First-principles data

* SiO₂ on biaxially strained Si₀.₇₅Ge₀.₂₅(001) (in-plane lattice constant of Si), Si dangling bond (backed by two Si and one Ge, a centre of the Pb family) near the interface, 0.9 Å into the Si0.75Ge0.25 from interface 1, total charge +1, reaction: Si-H → bare Si + H in a nearby bond: DFT (r2SCAN) (remark: one path at one site in one model; more than one step, with one saddle converged; the same calculation in HSE06 missed its lab check) energy of the transition state relative to the neutral passivated site alone and a hole at the valence edge of Si0.75Ge0.25 2.77 eV
* oxygen-deficient ferroelectric o-phase ZrO₂ (Pca2_1), uncompensated, O-site vacancy fraction 4.69%, stress-free, Zr32O61 cell, single domain, axis 1 the long one and 3 along the polarization as counted from fluorite: DFT (r2SCAN) (remark: not checked against measurements) elastic constant C44 85 GPa, elastic constant C55 85 GPa, elastic constant C66 122 GPa
* amorphous In₃GaZn₂O₈ with an amorphous Al₂O₃ overlayer, O atom (bonded to 3 Al at 1.77 to 2.09 Å; 0.4 Å into the amorphous Al2O3 from the interface) in a stack: hybrid DFT (HSE06) (remark: one small model of the interface) intrinsic-atomic-orbital (IAO) charge of O (ground state) -0.89 e
* gas-phase proton-transfer reaction MoO₂Cl₂ + CH₃OH → MoO₂(CH₃O)Cl + HCl: ωB97X-D3(BJ) Mo-O distance (new bond in the first product) 1.84 Å, Mo-O Mayer bond order (new bond in the first product) 0.94, Hirshfeld charge on the Mo in the first product 0.94 e, H-Cl distance (new bond in the second product) 1.28 Å, H-Cl Mayer bond order (new bond in the second product) 0.99
* first transition state in the aqueous cleavage of the Si-N bond of SiF3-N(SiH3)2 (a cluster model of silicon nitride) by HF with H3PO4, 3 further explicit waters, etchant at 1 mol/L, its parts already together, associative path; at this point: Si-F forms and H transfer: ωB97M-V/SMD//B3LYP-D4 Si-N Wiberg bond order (bond to the leaving group) 0.80, intrinsic atomic orbital charge on the central Si 2.02 e, intrinsic atomic orbital charge on the leaving N -1.35 e, Si-F Wiberg bond order (forming bond) 0.17
* Cu2HfIn [Fm-3m], averaged over orientations, single crystal with fully diffuse surfaces: RPBE + a Boltzmann size-effect model (remark: not checked against measurements; its bulk resistivity comes from a calculation that missed its lab check) thin-film resistivity at 295 K (5 nm thick) 26.1 μΩ cm, thin-film resistivity at 295 K (10 nm thick) 19.9 μΩ cm, thin-film resistivity at 295 K (20 nm thick) 16.6 μΩ cm, thin-film resistivity at 295 K (50 nm thick) 14.8 μΩ cm
* the reaction Mo(cyclo[CCHCHCHCH])(CH2CHCH2)(CO)2* → Mo(CH2CHCH2)(CO)2* + cyclo[CCHCHCHCH]* on Mo(321): r²SCAN+rVV10//rev-vdW-DF2 (remark: the same calculation in rev-vdW-DF2 missed its lab check; the saddle has no imaginary mode on a rigid slab) activation barrier from the adsorbed reactant 0.79 eV
* aluminum–cesium neutral-atom pair in isolation, lowest electronic state found, head-on collision, by centre-of-mass energy: scalar-relativistic LDA (remark: not checked against measurements) distance of closest approach (at 1 eV) 2.303 Å, distance of closest approach (at 3 eV) 2.078 Å, distance of closest approach (at 10 eV) 1.758 Å, distance of closest approach (at 30 eV) 1.446 Å, distance of closest approach (at 100 eV) 1.089 Å, distance of closest approach (at 300 eV) 0.801 Å
* bare W(110) substrate, ordered monolayer of the phosphonic acid C12H24F3O3P (R-PO(OH)2 → RPO3H* + ½ H2, R = 12,12,12-trifluorododecyl), 4.72 molecules per nm², 1 per cell: optB88-vdW on rev-vdW-DF2 geometries (remark: not checked against measurements; noisy by about 0.05 eV) work function of the uncoated surface 5.07 eV
* cuprite Cu₂O, beryllium substitutional on copper (BeCu), with the pure elements as reservoirs: rev-vdW-DF2 with HSE06 band edges (remark: not checked against measurements) formation energy with Fermi level in mid gap -1.61 eV, most stable charge with Fermi level in mid gap 1 e
* amorphous phase of In-Ga-Zn-O with 3:1:2 cation stoichiometry, O atom (bonded to 2 In and 1 Zn; to 3 In and 1 Zn without the defect; 3.31 Å from the defect) at an O vacancy holding two H (charge +2; as one H on metal and a hydroxyl; the missing O was bonded to 1 In, 1 Ga and 2 Zn; nearest metals Zn at 1.7 Å, Ga at 2.0 Å, Zn at 2.1 Å, In at 3.0 Å and Ga at 3.4 Å): DFT (r2SCAN) (remark: such values missed their lab check; a learned potential made the glass; includes a lasting rearrangement of the glass) quadrupole coupling C_Q of ¹⁷O 4.06 MHz, field-gradient asymmetry η 0.20
* amorphous InGaZnO₄, Ga atom (bonded to 4 O; 3.96 Å from the defect) at interstitial H (charge -1; as H on metal; nearest metals In at 1.9 Å, In at 2.2 Å, Ga at 2.6 Å, Ga at 2.6 Å and Zn at 2.8 Å): DFT (r2SCAN) (remark: not checked against measurements; a learned potential made the glass; usually not the lowest form at this charge; without the cell's charged background, about 0.2 eV higher per unit of positive charge; with the core hole its sign may differ) initial-state Ga 1s binding-energy shift (relative to its element's mean in the defect-free film) -0.24 eV, initial-state Ga 1s binding-energy shift (relative to the same atom without the defect) 0.06 eV